Computed values

formula & symmetry & theory & a [angstrom] & b [angstrom] & cell parameter along the c axis [angstrom] & β [deg] \\
\hline
TaPt3 & P21/m, no. 11 & r2SCAN+D4 & 4.882 & 5.553 & 9.304 & 100.59 \\